{"compound": "ordered Zr0.25Ti0.75O2", "space_group": "P-4m2", "system": "at 16 gigapascals", "method": "GLLB-SC", "remark": "doubtful", "hole eff. mass (directional harmonic avg.) [mₑ]": 1.981}
{"compound": "InScO3", "space_group": "R32", "system": "(0001) biaxial strain, ε∥ = +3%, ε⊥ = 0", "method": "DFT-PBE", "remark": "doubtful", "hole eff. mass (directional harmonic avg.) [mₑ]": 1.629}
{"compound": "AlScYN3", "space_group": "Imm2", "method": "DFT-PBE", "hole eff. mass (directional harmonic avg.) [mₑ]": 0.385}
{"compound": "SiO2", "space_group": "Cc", "system": "+3% uniaxial strain along [010]", "method": "DFT-PBE", "remark": "doubtful", "hole eff. mass (directional harmonic avg.) [mₑ]": 2.041}
{"compound": "BiSbSe3", "space_group": "Cm", "method": "PBE+D3(BJ)", "remark": "doubtful: the gap is so narrow that the bands may be inverted", "hole eff. mass (directional harmonic avg.) [mₑ]": 0.379}
{"compound": "LaBiAl2O6", "space_group": "Fm-3m", "method": "DFT-PBE", "remark": "doubtful", "hole eff. mass (directional harmonic avg.) [mₑ]": 1.071}
{"compound": "CsKNiF6", "space_group": "F-43m", "method": "DFT (LDA)", "hole eff. mass (directional harmonic avg.) [mₑ]": 2.701}
{"compound": "CuBiSbCl", "space_group": "P3m1", "system": "at 1 GPa", "method": "DFT (LDA)", "remark": "doubtful", "hole eff. mass (directional harmonic avg.) [mₑ]": 0.190}
{"compound": "θ-Al2O3", "space_group": "C2/m", "system": "+1.6% uniaxial strain along [010]", "method": "BLYP+D3(BJ)", "hole eff. mass (directional harmonic avg.) [mₑ]": 3.810}
{"compound": "2H-MoTe2", "space_group": "P63/mmc", "method": "rev-vdW-DF2", "hole eff. mass (directional harmonic avg.) [mₑ]": 1.499}
{"compound": "AlGa2InO6", "space_group": "R3", "system": "uniaxial [1-100] strain of +1%", "method": "DFT-PBEsol", "remark": "doubtful", "hole eff. mass (directional harmonic avg.) [mₑ]": 2.592}
{"compound": "Sn2Pd2TiZr", "space_group": "P-4m2", "method": "DFT-PBEsol", "hole eff. mass (directional harmonic avg.) [mₑ]": 0.752, "GH [GPa]": 57.00, "VRH-averaged elastic modulus E [GPa]": 149.5, "elastic modulus C11 [GPa]": 214.5, "elastic modulus C12 [GPa]": 81.76}
{"compound": "SnGeSiCO8", "space_group": "Imm2", "method": "RPBE", "remark": "doubtful", "hole eff. mass (directional harmonic avg.) [mₑ]": 3.146}
{"compound": "SnTiPb2O6", "space_group": "Amm2", "system": "under +3.6% shear between [010] and [001]", "method": "DFT-PBE", "remark": "doubtful: the cells may differ in a second way, such as a distortion that only some of them made, so their differences needn't come from the stated change", "hole eff. mass (directional harmonic avg.) [mₑ]": 0.808}
{"compound": "AlIn6P7", "space_group": "I-4m2", "system": "(001) biaxial strain, ε∥ = +4.5%, ε⊥ = 0", "method": "DFT (LDA)", "hole eff. mass (directional harmonic avg.) [mₑ]": 0.089, "E_strain [meV/atom]": 44.34, "average in-plane stress (σxx + σyy)/2 (tensile > 0) [GPa]": 5.983}
{"compound": "Y2ScAlO6", "space_group": "P4/mmm", "method": "DFT-PBEsol", "remark": "doubtful", "hole eff. mass (directional harmonic avg.) [mₑ]": 0.703}